DFT results

U2NBiTe2 (#115) | DFT (PBEsol) | density of states within about 0.2 eV of the Fermi level: 2.445 states/eV per atom | spin polarisation near the Fermi level: 85.40 % | largest spin moment on one atom: 2.158 μB
Pd3S (#63), under uniaxial strain of +3% in the [100] direction, other dimensions fixed | HSE06 hybrid DFT | density of states within about 0.2 eV of the Fermi level: 0.204 states/eV per atom | energy relative to the unstrained cell: 8.659 meV/atom | uniaxial stress, positive in tension: 5.693 GPa